Compound; Case; Method; Remark; Result
gas-phase reaction Ir(C2H4)(acac) + SiH2Cl2 → Ir(SiH2Cl)(C2H4)(acac)Cl; acac: acetylacetonate; ωB97M-V//ωB97X-D3(BJ); this method missed its lab check on transition metals' reaction enthalpies; "reaction enthalpy at 298 K -189.8 kJ/mol; Gibbs energy of reaction at 100 °C and 1 bar -121.0 kJ/mol; Gibbs energy of reaction at 200 °C and 1 bar -102.0 kJ/mol; Gibbs energy of reaction at 300 °C and 1 bar -83.1 kJ/mol; Gibbs energy of reaction at 400 °C and 1 bar -64.3 kJ/mol"
gas-phase ligand exchange Ni(CH2CHCH2)Cp + Ga(CH3)3 → Ni(CH3)Cp + Ga(CH2CHCH2)(CH3)2; -; ωB97M-V//ωB97X-D3(BJ); not checked against measurements; "reaction enthalpy at 298 K 105.4 kJ/mol; Gibbs energy of reaction at 100 °C and 1 bar 86.5 kJ/mol; Gibbs energy of reaction at 200 °C and 1 bar 81.8 kJ/mol; Gibbs energy of reaction at 300 °C and 1 bar 77.1 kJ/mol; Gibbs energy of reaction at 400 °C and 1 bar 72.5 kJ/mol"
the gas-phase ligand exchange Sc(Me-amd)3 + BH3 → ScH(Me-amd)2 + BH2N(C(CH3)(NCH3))(CH3); Me-amd: N,N'-dimethylacetamidinate; PW6B95-D3(BJ)//ωB97X-D3(BJ); not checked against measurements; reaction enthalpy at 298 K 33.0 kJ/mol
Ir(Me-amd)(CO) + SiH2Cl2 → IrH(Me-amd)(SiHCl2)(CO) (oxidative addition, gas phase); Me-amd: N,N'-dimethylacetamidinate; PW6B95-D3(BJ)//ωB97X-D3(BJ); the same calculation in ωB97M-V missed its lab check on transition metals' reaction enthalpies; reaction enthalpy at 298 K -258.4 kJ/mol
ligand redistribution Zr(C2H5)Cl3(g) + Zn(C2H5)2(g) → Zr(C2H5)2Cl2(g) + Zn(C2H5)Cl(g); -; PW6B95-D3(BJ)//ωB97X-D3(BJ); not checked against measurements; reaction enthalpy at 298 K 32.0 kJ/mol
ligand redistribution SiCl2(CH3)2(g) + Al(CH3)3(g) → SiCl(CH3)3(g) + Al(CH3)2Cl(g); -; PBE0-D3(BJ)//ωB97X-D3(BJ); not checked against measurements; reaction enthalpy at 298 K -74.2 kJ/mol
the gas-phase ligand exchange SiH2ClCH3 + SiH4 → SiH3Cl + SiH3CH3; -; r2SCAN-D4//ωB97X-D3(BJ); not checked against measurements; reaction enthalpy at 298 K 12.0 kJ/mol
SiF4 + CH3C(O)OH → SiF3OC(CH3)(O) + HF (gas-phase protonolysis); -; PW6B95-D3(BJ)//ωB97X-D3(BJ); -; reaction enthalpy at 298 K 50.8 kJ/mol
ligand redistribution GeH4(g) + SiH2I2(g) → GeH3I(g) + SiH3I(g); -; PW6B95-D3(BJ)//ωB97X-D3(BJ); not checked against measurements; reaction enthalpy at 298 K 1.3 kJ/mol
gas-phase protolysis Ta((CH3)3CN)(N(CH3)2)3 + N2H4 → Ta((CH3)3CN)(N(CH3)2)2(NH2NH) + HN(CH3)2; -; PBE0-D3(BJ)//ωB97X-D3(BJ); the same calculation in ωB97M-V missed its lab check on transition metals' reaction enthalpies; reaction enthalpy at 298 K -21.9 kJ/mol
gas-phase insertion pathway from SnCl2 + SiHCl to Sn(SiHCl2)Cl; -; CCSD(T)//ωB97X-D3(BJ); -; reaction enthalpy at 298 K -149.1 kJ/mol
gas-phase addition Mo((CH3)3CN)2(N(CH3)2)2 + SiH4 → MoH(SiH3NC(CH3)3)((CH3)3CN)(N(CH3)2)2; -; ωB97M-V//ωB97X-D3(BJ); not checked against measurements; "reaction enthalpy at 298 K -9.9 kJ/mol; Gibbs energy of reaction at 100 °C and 1 bar 66.8 kJ/mol; Gibbs energy of reaction at 200 °C and 1 bar 86.0 kJ/mol; Gibbs energy of reaction at 300 °C and 1 bar 104.7 kJ/mol; Gibbs energy of reaction at 400 °C and 1 bar 123.1 kJ/mol"
gas-phase silylation Ni(dmap)2 + Si2H6 → Ni(SiH3)(dmap) + SiH3OCH(CH2N(CH3)2)(CH3); dmap: 1-dimethylamino-2-propoxide; r2SCAN-D4//ωB97X-D3(BJ); not checked against measurements; reaction enthalpy at 298 K 64.5 kJ/mol
GaF2I + HI → GaFI2 + HF (gas-phase protonolysis); -; PW6B95-D3(BJ)//ωB97X-D3(BJ); -; reaction enthalpy at 298 K -46.2 kJ/mol
gas-phase insertion Pt(MeCp)(CH3)3 + SiF2 → Pt(SiF2CH3)(MeCp)(CH3)2; -; PW6B95-D3(BJ)//ωB97X-D3(BJ); the same calculation in ωB97M-V missed its lab check on transition metals' reaction enthalpies; reaction enthalpy at 298 K -284.0 kJ/mol
gas-phase insertion pathway from RuCl4 + SiH2 to Ru(SiH2Cl)Cl3; -; PBE0-D3(BJ)//ωB97X-D3(BJ); "the same calculation in ωB97M-V missed its lab check on transition metals' reaction enthalpies; a ground state's spin is unsure"; reaction enthalpy at 298 K -384.5 kJ/mol
the gas-phase protolysis IrH(PF3)4 + HCl → IrCl(PF3)4 + H2; -; PBE0-D3(BJ)//ωB97X-D3(BJ); the same calculation in ωB97M-V missed its lab check on transition metals' reaction enthalpies; reaction enthalpy at 298 K 25.6 kJ/mol
ligand redistribution Zr(CH3)F3(g) + Al(CH3)3(g) → Zr(CH3)2F2(g) + Al(CH3)2F(g); -; r2SCAN-D4//ωB97X-D3(BJ); not checked against measurements; reaction enthalpy at 298 K 27.9 kJ/mol
MoH2(O)Cl2 + H2 → MoH3(O)Cl + HCl (gas-phase protonolysis); -; ωB97M-V//ωB97X-D3(BJ); this method missed its lab check on transition metals' reaction enthalpies; "reaction enthalpy at 298 K 70.1 kJ/mol; Gibbs energy of reaction at 100 °C and 1 bar 60.6 kJ/mol; Gibbs energy of reaction at 200 °C and 1 bar 58.2 kJ/mol; Gibbs energy of reaction at 300 °C and 1 bar 56.1 kJ/mol; Gibbs energy of reaction at 400 °C and 1 bar 54.1 kJ/mol"
reaction HfF4(g) + SiHCl3(g) → Hf(SiCl3)F3(g) + HF(g); -; CCSD(T)//ωB97X-D3(BJ); "not checked against measurements; an atom bridges the metal and another atom in the product"; reaction enthalpy at 298 K 217.1 kJ/mol
abstraction SnCl2(g) + SiCl3(g) → SnCl(g) + SiCl4(g); -; r2SCAN-D4//ωB97X-D3(BJ); -; reaction enthalpy at 298 K -42.2 kJ/mol
Ta(CH3O)2(NH2)3 + NH3 → Ta(CH3O)(NH2)4 + CH3OH (gas-phase protonolysis); -; r2SCAN-D4//ωB97X-D3(BJ); the same calculation in ωB97M-V missed its lab check on transition metals' reaction enthalpies; reaction enthalpy at 298 K 86.8 kJ/mol
SnH3Cl + H2 → SnH4 + HCl (gas-phase protonolysis); -; ωB97M-V//ωB97X-D3(BJ); -; "reaction enthalpy at 298 K 70.5 kJ/mol; Gibbs energy of reaction at 100 °C and 1 bar 67.2 kJ/mol; Gibbs energy of reaction at 200 °C and 1 bar 66.7 kJ/mol; Gibbs energy of reaction at 300 °C and 1 bar 66.4 kJ/mol; Gibbs energy of reaction at 400 °C and 1 bar 66.2 kJ/mol"
SiH2I2 + (CH3)2NNH2 → SiHI2NHN(CH3)2 + H2 (gas-phase protonolysis); -; PBE0-D3(BJ)//ωB97X-D3(BJ); -; reaction enthalpy at 298 K -59.1 kJ/mol